Relaxed structures from a DFT study of the reaction NH3 → NH2* + H* (dissociative adsorption) on bare Re(0001)

They can include metastable forms and reference structures, such as a clean host or a free molecule. Learned potentials proposed many of the starting structures, and made any amorphous part.

A slab (H3NRe64), relaxed in r2SCAN+rVV10 with the first 32 atoms held:
68
Lattice="11.006 0 0 -5.503 9.5315 0 0 0 22.5" pbc="T T F"
Re 0 1.589 6
Re 2.752 1.589 6
Re 5.503 1.589 6
Re 8.255 1.589 6
Re -1.376 3.971 6
Re 1.376 3.971 6
Re 4.127 3.971 6
Re 6.879 3.971 6
Re -2.752 6.354 6
Re 0 6.354 6
Re 2.752 6.354 6
Re 5.503 6.354 6
Re -4.127 8.737 6
Re -1.376 8.737 6
Re 1.376 8.737 6
Re 4.127 8.737 6
Re 1.376 0.794 8.226
Re 4.127 0.794 8.226
Re 6.879 0.794 8.226
Re 9.63 0.794 8.226
Re 0 3.177 8.226
Re 2.752 3.177 8.226
Re 5.503 3.177 8.226
Re 8.255 3.177 8.226
Re -1.376 5.56 8.226
Re 1.376 5.56 8.226
Re 4.127 5.56 8.226
Re 6.879 5.56 8.226
Re -2.752 7.943 8.226
Re 0 7.943 8.226
Re 2.752 7.943 8.226
Re 5.503 7.943 8.226
Re -0.004 1.588 10.512
Re 2.763 1.582 10.529
Re 5.491 1.581 10.529
Re 8.257 1.587 10.512
Re -1.376 3.97 10.521
Re 1.375 3.974 10.512
Re 4.127 3.974 10.516
Re 6.88 3.974 10.512
Re -2.754 6.351 10.512
Re 0.002 6.351 10.512
Re 2.751 6.354 10.522
Re 5.503 6.354 10.522
Re -4.131 8.736 10.516
Re 1.378 8.736 10.515
Re 4.127 8.737 10.522
Re -1.376 8.751 10.53
Re 1.359 0.797 12.595
Re 6.896 0.797 12.597
Re 9.63 0.794 12.616
Re 0.001 3.177 12.612
Re 2.74 3.189 12.597
Re 5.515 3.189 12.596
Re 8.254 3.175 12.611
Re -1.375 5.559 12.61
Re 1.376 5.559 12.616
Re 4.127 5.558 12.613
Re 6.878 5.56 12.616
Re -2.757 7.926 12.594
Re 0.006 7.925 12.595
Re 2.751 7.943 12.612
Re 5.504 7.943 12.613
Re 4.127 0.794 12.709
N 4.126 0.797 14.974
H 3.301 0.327 15.334
H 4.946 0.316 15.334
H 4.133 1.746 15.333

A slab (H3NRe64), relaxed in r2SCAN+rVV10 with the first 32 atoms held:
68
Lattice="11.006 0 0 -5.503 9.5315 0 0 0 22.5" pbc="T T F"
Re 0 1.589 6
Re 2.752 1.589 6
Re 5.503 1.589 6
Re 8.254 1.589 6
Re -1.376 3.971 6
Re 1.376 3.971 6
Re 4.127 3.971 6
Re 6.879 3.971 6
Re -2.752 6.354 6
Re 0 6.354 6
Re 2.752 6.354 6
Re 5.503 6.354 6
Re -4.127 8.737 6
Re -1.376 8.737 6
Re 1.376 8.737 6
Re 4.127 8.737 6
Re 1.376 0.794 8.226
Re 4.127 0.794 8.226
Re 6.879 0.794 8.226
Re 9.63 0.794 8.226
Re 0 3.177 8.226
Re 2.752 3.177 8.226
Re 5.503 3.177 8.226
Re 8.254 3.177 8.226
Re -1.376 5.56 8.226
Re 1.376 5.56 8.226
Re 4.127 5.56 8.226
Re 6.879 5.56 8.226
Re -2.752 7.943 8.226
Re 0 7.943 8.226
Re 2.752 7.943 8.226
Re 5.503 7.943 8.226
Re 0.012 1.582 10.53
Re 2.739 1.582 10.53
Re 5.507 1.587 10.512
Re 8.252 1.587 10.512
Re -1.376 3.973 10.512
Re 1.376 3.974 10.515
Re 4.128 3.974 10.513
Re 6.879 3.971 10.52
Re -2.749 6.352 10.512
Re 0.001 6.354 10.521
Re 2.751 6.354 10.522
Re 5.501 6.352 10.512
Re -1.373 8.735 10.515
Re 1.376 8.738 10.522
Re 4.125 8.736 10.515
Re -4.128 8.751 10.529
Re 4.144 0.798 12.594
Re 6.879 0.794 12.616
Re 9.614 0.798 12.596
Re -0.01 3.19 12.597
Re 2.763 3.189 12.598
Re 5.503 3.177 12.61
Re 8.256 3.177 12.611
Re -1.375 5.56 12.614
Re 1.376 5.558 12.613
Re 4.127 5.56 12.616
Re 6.879 5.56 12.61
Re -2.746 7.926 12.595
Re -0.001 7.943 12.612
Re 2.753 7.944 12.612
Re 5.498 7.926 12.596
Re 1.376 0.794 12.71
N 1.376 0.79 14.975
H 0.549 0.322 15.334
H 2.195 0.308 15.334
H 1.384 1.74 15.335

A slab (H3NRe64), relaxed in r2SCAN+rVV10 with the first 32 atoms held:
68
Lattice="11.006 0 0 -5.503 9.5315 0 0 0 22.5" pbc="T T F"
Re 0 1.589 6
Re 2.752 1.589 6
Re 5.503 1.589 6
Re 8.255 1.589 6
Re -1.376 3.971 6
Re 1.376 3.971 6
Re 4.127 3.971 6
Re 6.879 3.971 6
Re -2.752 6.354 6
Re 0 6.354 6
Re 2.752 6.354 6
Re 5.503 6.354 6
Re -4.127 8.737 6
Re -1.376 8.737 6
Re 1.376 8.737 6
Re 4.127 8.737 6
Re 1.376 0.794 8.226
Re 4.127 0.794 8.226
Re 6.879 0.794 8.226
Re 9.63 0.794 8.226
Re 0 3.177 8.226
Re 2.752 3.177 8.226
Re 5.503 3.177 8.226
Re 8.255 3.177 8.226
Re -1.376 5.56 8.226
Re 1.376 5.56 8.226
Re 4.127 5.56 8.226
Re 6.879 5.56 8.226
Re -2.752 7.943 8.226
Re 0 7.943 8.226
Re 2.752 7.943 8.226
Re 5.503 7.943 8.226
Re -0.001 1.589 10.508
Re 2.756 1.591 10.548
Re 8.253 1.594 10.515
Re -1.375 3.971 10.522
Re 1.377 3.974 10.523
Re 4.121 3.98 10.508
Re 6.878 3.977 10.505
Re -2.75 6.357 10.515
Re -0.001 6.352 10.512
Re 2.75 6.357 10.513
Re 5.504 6.36 10.52
Re -4.132 8.742 10.518
Re -1.374 8.748 10.525
Re 1.376 8.747 10.524
Re 4.125 8.738 10.514
Re 5.504 1.572 10.575
Re 1.367 0.785 12.614
Re 9.61 0.807 12.592
Re -0.008 3.164 12.611
Re 2.757 3.223 12.629
Re 5.509 3.23 12.574
Re 8.248 3.18 12.613
Re -1.385 5.556 12.615
Re 1.387 5.554 12.612
Re 4.129 5.573 12.598
Re 6.878 5.573 12.605
Re -2.747 7.941 12.602
Re 0 7.886 12.571
Re 2.749 7.948 12.603
Re 5.504 7.963 12.608
Re 4.154 0.741 12.749
Re 6.883 0.765 12.732
H 2.748 1.606 13.722
N 5.545 0.856 14.392
H 5.564 0.049 15.005
H 5.532 1.683 14.981

A slab (H3NRe64), relaxed in r2SCAN+rVV10 with the first 32 atoms held:
68
Lattice="11.006 0 0 -5.503 9.5315 0 0 0 22.5" pbc="T T F"
Re 0 1.589 6
Re 2.752 1.589 6
Re 5.503 1.589 6
Re 8.255 1.589 6
Re -1.376 3.971 6
Re 1.376 3.971 6
Re 4.127 3.971 6
Re 6.879 3.971 6
Re -2.752 6.354 6
Re 0 6.354 6
Re 2.752 6.354 6
Re 5.503 6.354 6
Re -4.127 8.737 6
Re -1.376 8.737 6
Re 1.376 8.737 6
Re 4.127 8.737 6
Re 1.376 0.794 8.226
Re 4.127 0.794 8.226
Re 6.879 0.794 8.226
Re 9.63 0.794 8.226
Re 0 3.177 8.226
Re 2.752 3.177 8.226
Re 5.503 3.177 8.226
Re 8.255 3.177 8.226
Re -1.376 5.56 8.226
Re 1.376 5.56 8.226
Re 4.127 5.56 8.226
Re 6.879 5.56 8.226
Re -2.752 7.943 8.226
Re 0 7.943 8.226
Re 2.752 7.943 8.226
Re 5.503 7.943 8.226
Re 0.001 1.592 10.501
Re 2.752 1.59 10.53
Re 8.257 1.594 10.512
Re -1.375 3.974 10.52
Re 1.376 3.975 10.519
Re 4.125 3.98 10.5
Re 6.884 3.979 10.5
Re -2.75 6.355 10.51
Re 0.001 6.357 10.511
Re 2.751 6.356 10.511
Re 5.501 6.36 10.52
Re -4.126 8.74 10.537
Re 4.128 8.736 10.511
Re 1.376 8.751 10.529
Re 5.51 1.578 10.568
Re -1.382 8.757 10.552
Re 1.374 0.816 12.626
Re 9.609 0.806 12.592
Re 0.005 3.158 12.606
Re 2.766 3.179 12.6
Re 5.5 3.228 12.569
Re 8.243 3.182 12.61
Re -1.385 5.554 12.61
Re 1.386 5.554 12.611
Re 4.127 5.571 12.602
Re 6.879 5.575 12.604
Re -2.754 7.912 12.627
Re 0.002 7.886 12.569
Re 2.752 7.95 12.596
Re 5.493 7.96 12.605
Re 6.873 0.764 12.747
Re 4.168 0.798 12.767
H -2.752 9.518 13.714
N 5.556 0.764 14.421
H 5.578 1.576 15.027
H 0.038 9.473 15.014

A slab (H3NRe64), relaxed in r2SCAN+rVV10 with the first 32 atoms held:
68
Lattice="11.006 0 0 -5.503 9.5315 0 0 0 22.5" pbc="T T F"
Re 0 1.589 6
Re 2.752 1.589 6
Re 5.503 1.589 6
Re 8.255 1.589 6
Re -1.376 3.971 6
Re 1.376 3.971 6
Re 4.127 3.971 6
Re 6.879 3.971 6
Re -2.752 6.354 6
Re 0 6.354 6
Re 2.752 6.354 6
Re 5.503 6.354 6
Re -4.127 8.737 6
Re -1.376 8.737 6
Re 1.376 8.737 6
Re 4.127 8.737 6
Re 1.376 0.794 8.226
Re 4.127 0.794 8.226
Re 6.879 0.794 8.226
Re 9.63 0.794 8.226
Re 0 3.177 8.226
Re 2.752 3.177 8.226
Re 5.503 3.177 8.226
Re 8.255 3.177 8.226
Re -1.376 5.56 8.226
Re 1.376 5.56 8.226
Re 4.127 5.56 8.226
Re 6.879 5.56 8.226
Re -2.752 7.943 8.226
Re 0 7.943 8.226
Re 2.752 7.943 8.226
Re 5.503 7.943 8.226
Re -0.003 1.586 10.519
Re 2.751 1.587 10.53
Re 8.252 1.586 10.511
Re -1.378 3.97 10.52
Re 1.374 3.969 10.502
Re 4.126 3.969 10.537
Re 6.879 3.97 10.51
Re -2.755 6.346 10.5
Re -0.003 6.35 10.512
Re 2.752 6.355 10.511
Re 5.497 6.353 10.52
Re -4.136 8.735 10.5
Re 1.363 8.73 10.529
Re 4.126 8.737 10.511
Re 5.483 1.584 10.552
Re -1.363 8.737 10.567
Re 1.381 0.78 12.602
Re 6.929 0.82 12.569
Re 9.641 0.789 12.611
Re 0.019 3.182 12.605
Re 2.731 3.167 12.626
Re 5.528 3.195 12.628
Re 8.254 3.188 12.609
Re -1.385 5.568 12.61
Re 1.355 5.573 12.591
Re 4.107 5.56 12.605
Re 6.866 5.553 12.604
Re -2.797 7.921 12.569
Re 2.746 7.939 12.596
Re 5.493 7.938 12.603
Re 0.023 7.963 12.747
Re 4.145 0.758 12.767
H 4.138 2.39 13.716
N -0.637 9.104 14.421
H -1.331 8.679 15.026
H 0.067 9.527 15.015

A slab (H3NRe64), relaxed in r2SCAN+rVV10 with the first 32 atoms held:
68
Lattice="11.006 0 0 -5.503 9.5315 0 0 0 22.5" pbc="T T F"
Re 0 1.589 6
Re 2.752 1.589 6
Re 5.503 1.589 6
Re 8.254 1.589 6
Re -1.376 3.971 6
Re 1.376 3.971 6
Re 4.127 3.971 6
Re 6.879 3.971 6
Re -2.752 6.354 6
Re 0 6.354 6
Re 2.752 6.354 6
Re 5.503 6.354 6
Re -4.127 8.737 6
Re -1.376 8.737 6
Re 1.376 8.737 6
Re 4.127 8.737 6
Re 1.376 0.794 8.226
Re 4.127 0.794 8.226
Re 6.879 0.794 8.226
Re 9.63 0.794 8.226
Re 0 3.177 8.226
Re 2.752 3.177 8.226
Re 5.503 3.177 8.226
Re 8.254 3.177 8.226
Re -1.376 5.56 8.226
Re 1.376 5.56 8.226
Re 4.127 5.56 8.226
Re 6.879 5.56 8.226
Re -2.752 7.943 8.226
Re 0 7.943 8.226
Re 2.752 7.943 8.226
Re 5.503 7.943 8.226
Re 0.002 1.594 10.515
Re 5.499 1.591 10.548
Re 8.256 1.589 10.508
Re -1.376 3.97 10.522
Re 1.376 3.977 10.505
Re 4.133 3.98 10.508
Re 6.878 3.974 10.523
Re -2.75 6.352 10.512
Re -0.001 6.357 10.515
Re 2.751 6.36 10.52
Re 5.505 6.357 10.513
Re -4.127 8.747 10.523
Re -1.377 8.748 10.524
Re 1.381 8.742 10.518
Re 4.129 8.738 10.514
Re 2.751 1.571 10.575
Re 6.888 0.785 12.613
Re 9.65 0.808 12.591
Re 0.006 3.18 12.613
Re 2.746 3.23 12.573
Re 5.499 3.223 12.628
Re 8.262 3.164 12.611
Re -1.367 5.556 12.615
Re 1.377 5.573 12.605
Re 4.125 5.573 12.598
Re 6.867 5.554 12.613
Re -2.751 7.885 12.571
Re -0.005 7.941 12.602
Re 5.506 7.949 12.603
Re 2.751 7.962 12.608
Re 4.101 0.741 12.749
Re 1.37 0.764 12.731
H 5.507 1.605 13.721
N 2.709 0.866 14.39
H 2.69 0.06 15.006
H 2.722 1.694 14.976
